When cyclo[C(C)CCHCHCHCH]* → cyclo[C(C)CCCHCHCH]* + H* on Ru(10$\bar{1}$5) is calculated with harmonic transition-state theory on r2SCAN+rVV10//rev-vdW-DF2 (remark: the same calculation in rev-vdW-DF2 missed its lab check on barriers), the base-10 logarithm of the forward reaction rate constant in s⁻¹ at 200 °C is 1.9, the base-10 logarithm of the forward reaction rate constant in s⁻¹ at 300 °C is 4.0, the base-10 logarithm of the forward reaction rate constant in s⁻¹ at 400 °C is 5.4 and the log10 of the site-normalized backward rate constant in s⁻¹ at unit coverages, 300 °C is 5.7.
We ran HISS on a-In-Ga-Zn-O (In:Ga:Zn = 1:3:2) containing an Cl_i defect (at a site where it rests at charge -1 as a chloride ion, with Cl bonded to Zn at 2.56 Å, In at 2.56 Å, Zn at 2.65 Å, Zn at 2.74 Å, Fermi level at the conduction band minimum, against ½Cl2) (remark: a learned potential made the glass; not checked against measurements; one site in one model) and found that its E$_{form}$, charge state -1 is -0.68 eV.